Calculated properties

We ran r2SCAN on MgHfRh2 in Fm-3m and found that its per-axis rms displacement of Mg atoms from equilibrium at 298 K is 0.073 angstrom, its per-axis rms displacement of Hf atoms from equilibrium at 298 K is 0.062 angstrom and its per-axis rms displacement of Rh atoms from equilibrium at 298 K is 0.064 angstrom. When Zn2MnSbO6 in P1 is calculated with r2SCAN+U, the per-axis rms displacement of Zn atoms from equilibrium at 298 K is 0.083 angstrom, the per-axis rms displacement of Mn atoms from equilibrium at 298 K is 0.065 angstrom, the per-axis rms displacement of Sb atoms from equilibrium at 298 K is 0.056 angstrom and the per-axis rms displacement of O atoms from equilibrium at 298 K is 0.078 angstrom. When Ba1 F1 Se1 in C2/m is calculated with r2SCAN+rVV10, the per-axis rms displacement of Ba atoms from equilibrium at 298 K is 0.105 angstrom, the per-axis rms displacement of Se atoms from equilibrium at 298 K is 0.119 angstrom and the per-axis rms displacement of F atoms from equilibrium at 298 K is 0.120 angstrom. We ran r2SCAN+rVV10 on the cesium holmium bromide Cs₃Ho₂Br₉ in R3̄c and found that its per-axis rms displacement of Cs atoms from equilibrium at 298 K is 0.183 angstrom, its per-axis rms displacement of Ho atoms from equilibrium at 298 K is 0.135 angstrom and its per-axis rms displacement of Br atoms from equilibrium at 298 K is 0.170 angstrom. When the scandium gallium aluminum sulfide ScGaAl₂S₆ in C2/c is calculated with r2SCAN, the per-axis rms displacement of Sc atoms from equilibrium at 298 K is 0.099 angstrom, the per-axis rms displacement of Ga atoms from equilibrium at 298 K is 0.131 angstrom, the per-axis rms displacement of Al atoms from equilibrium at 298 K is 0.092 angstrom and the per-axis rms displacement of S atoms from equilibrium at 298 K is 0.100 angstrom. When Br1 C1 Gd2 in P6₃/mmc is calculated with r2SCAN, the per-axis rms displacement of Gd atoms from equilibrium at 298 K is 0.074 angstrom, the per-axis rms displacement of C atoms from equilibrium at 298 K is 0.088 angstrom and the per-axis rms displacement of Br atoms from equilibrium at 298 K is 0.095 angstrom. We ran r2SCAN+U on FeAlO3 in Pna21 and found that its per-axis rms displacement of Fe atoms from equilibrium at 298 K is 0.064 angstrom, its per-axis rms displacement of Al atoms from equilibrium at 298 K is 0.061 angstrom and its per-axis rms displacement of O atoms from equilibrium at 298 K is 0.069 angstrom. When MnFe₇ intermetallic in I4/mmm is calculated with r2SCAN, the per-axis rms displacement of Mn atoms from equilibrium at 298 K is 0.078 angstrom and the per-axis rms displacement of Fe atoms from equilibrium at 298 K is 0.072 angstrom. We ran r2SCAN+U on the silver nickel fluoride AgNiF₃ in Cmcm and found that its per-axis rms displacement of Ag atoms from equilibrium at 298 K is 0.117 angstrom, its per-axis rms displacement of Ni atoms from equilibrium at 298 K is 0.088 angstrom and its per-axis rms displacement of F atoms from equilibrium at 298 K is 0.110 angstrom. When the zinc beryllium sulfide ZnBeS₂ in R3m is calculated with r2SCAN, the per-axis rms displacement of Zn atoms from equilibrium at 298 K is 0.094 angstrom, the per-axis rms displacement of Be atoms from equilibrium at 298 K is 0.095 angstrom and the per-axis rms displacement of S atoms from equilibrium at 298 K is 0.081 angstrom. When the strontium dysprosium oxide SrDy₂O₄ in Pnma is calculated with r2SCAN, the per-axis rms displacement of Sr atoms from equilibrium at 298 K is 0.080 angstrom, the per-axis rms displacement of Dy atoms from equilibrium at 298 K is 0.064 angstrom and the per-axis rms displacement of O atoms from equilibrium at 298 K is 0.081 angstrom. We ran r2SCAN on Li9 N1 S3 in Pm3̄m and found that its per-axis rms displacement of Li atoms from equilibrium at 298 K is 0.127 angstrom, its per-axis rms displacement of N atoms from equilibrium at 298 K is 0.083 angstrom and its per-axis rms displacement of S atoms from equilibrium at 298 K is 0.090 angstrom. When K2SiP2 in Ibam is calculated with r2SCAN+rVV10, the per-axis rms displacement of K atoms from equilibrium at 298 K is 0.148 angstrom, the per-axis rms displacement of Si atoms from equilibrium at 298 K is 0.103 angstrom and the per-axis rms displacement of P atoms from equilibrium at 298 K is 0.120 angstrom. We ran r2SCAN on the copper chromium selenide Cu₄CrSe₄ in I4̄2m and found that its per-axis rms displacement of Cu atoms from equilibrium at 298 K is 0.124 angstrom, its per-axis rms displacement of Cr atoms from equilibrium at 298 K is 0.092 angstrom and its per-axis rms displacement of Se atoms from equilibrium at 298 K is 0.105 angstrom. We ran r2SCAN+rVV10 on the europium magnesium antimonide EuMg₂Sb₂ in P3̄m1 and found that its per-axis rms displacement of Eu atoms from equilibrium at 298 K is 0.103 angstrom, its per-axis rms displacement of Mg atoms from equilibrium at 298 K is 0.109 angstrom and its per-axis rms displacement of Sb atoms from equilibrium at 298 K is 0.095 angstrom. When the scandium indium iridium oxide ScInIrO₆ in P3̄1c is calculated with r2SCAN, the per-axis rms displacement of Sc atoms from equilibrium at 298 K is 0.074 angstrom, the per-axis rms displacement of In atoms from equilibrium at 298 K is 0.067 angstrom, the per-axis rms displacement of Ir atoms from equilibrium at 298 K is 0.055 angstrom and the per-axis rms displacement of O atoms from equilibrium at 298 K is 0.078 angstrom. When B2 Cl2 Er2 O5 in Pbam is calculated with r2SCAN, the per-axis rms displacement of Er atoms from equilibrium at 298 K is 0.088 angstrom, the per-axis rms displacement of B atoms from equilibrium at 298 K is 0.093 angstrom, the per-axis rms displacement of O atoms from equilibrium at 298 K is 0.110 angstrom and the per-axis rms displacement of Cl atoms from equilibrium at 298 K is 0.192 angstrom. When the zinc manganese selenide Zn₃MnSe₄ in P4̄3m is calculated with r2SCAN, the per-axis rms displacement of Zn atoms from equilibrium at 298 K is 0.115 angstrom, the per-axis rms displacement of Mn atoms from equilibrium at 298 K is 0.114 angstrom and the per-axis rms displacement of Se atoms from equilibrium at 298 K is 0.100 angstrom. When the bismuth rhodium titanium oxide BiRhTiO₆ in P312 is calculated with r2SCAN, the per-axis rms displacement of Bi atoms from equilibrium at 298 K is 0.069 angstrom, the per-axis rms displacement of Rh atoms from equilibrium at 298 K is 0.060 angstrom, the per-axis rms displacement of Ti atoms from equilibrium at 298 K is 0.081 angstrom and the per-axis rms displacement of O atoms from equilibrium at 298 K is 0.083 angstrom. When Cl1 O4 Tl1 in Pnma is calculated with r2SCAN, the per-axis rms displacement of Tl atoms from equilibrium at 298 K is 0.199 angstrom, the per-axis rms displacement of Cl atoms from equilibrium at 298 K is 0.175 angstrom and the per-axis rms displacement of O atoms from equilibrium at 298 K is 0.226 angstrom. When CsHo2Ag3Te5 in Cmcm is calculated with r2SCAN+rVV10, the per-axis rms displacement of Cs atoms from equilibrium at 298 K is 0.140 angstrom, the per-axis rms displacement of Ag atoms from equilibrium at 298 K is 0.151 angstrom, the per-axis rms displacement of Ho atoms from equilibrium at 298 K is 0.112 angstrom and the per-axis rms displacement of Te atoms from equilibrium at 298 K is 0.112 angstrom. When the indium chromium fluoride In₂CrF₆ in P1̄ is calculated with r2SCAN+U, the per-axis rms displacement of In atoms from equilibrium at 298 K is 0.111 angstrom, the per-axis rms displacement of Cr atoms from equilibrium at 298 K is 0.105 angstrom and the per-axis rms displacement of F atoms from equilibrium at 298 K is 0.138 angstrom. When B1 Si2 Ti6 in P6̄2m is calculated with r2SCAN, the per-axis rms displacement of Ti atoms from equilibrium at 298 K is 0.061 angstrom, the per-axis rms displacement of Si atoms from equilibrium at 298 K is 0.066 angstrom and the per-axis rms displacement of B atoms from equilibrium at 298 K is 0.076 angstrom. We ran r2SCAN on CaAg₂ intermetallic in Imma and found that its per-axis rms displacement of Ca atoms from equilibrium at 298 K is 0.122 angstrom and its per-axis rms displacement of Ag atoms from equilibrium at 298 K is 0.131 angstrom.